orthorhombic HfCs2Se2S (Cmcm) was studied in r²SCAN, where its calculated bandgap energy equals 2.04 eV.
tetragonal actinium niobium oxide (AcNbO4) (I4_1/a) was studied in HSE, where its calculated bandgap energy equals 6.05 eV.